* Mn₁₁V₃Nb₄ (P3̄m1): DFT-r2SCAN bulk modulus B 109 GPa
* CoYB₂O₆ (P1̄): r2SCAN+U ΔEf -2.65 eV/atom
* MgSiO₃ (P6₃/mmc): DFT-r2SCAN bulk modulus B 195 GPa [experiment: MgSiO3 (perovskite, Pnma): bulk modulus = 261 GPa (298 K, isothermal)]
* Nb3MnP4 (Amm2): r2SCAN+rVV10 average volume per atom 16.0 Å^3/atom